Compound, Symmetry, System, Functional, Remark, Result
rhombohedral Cu₃K₃P₂, "R-3m, no. 166", "neutral potassium monovacancy (14-fold site), supercell of 32 atoms", optB88-vdW, -, calculated widest band gap in the vicinity of the Fermi level 1.426 eV; calculated energy separation between the highest filled and lowest empty states 0.000 eV
tetragonal CoRhTi₄, "P4/mmm, no. 123", "neutral cobalt on the titanium site (next to 4 Co, 1 Rh and 9 Ti), supercell of 24 atoms", PBEsol, doubtful, total magnetization of the cell 2.101 μ_B
orthorhombic Rh₂Y₂Zn, "Immm, no. 71", "aluminum on the zinc site, dopant: Al, 25%", r²SCAN+D3(BJ)-ATM, -, "near-Fermi-level density of states (DOS, window half-width ≈ 0.4 eV) 0.484 states/eV per atom"
cubic GaGePt(110) slab, "F-43m, no. 216", thickness t = 6.3 Å, HSE12s+SOC, -, calculated bandgap energy 0.00 eV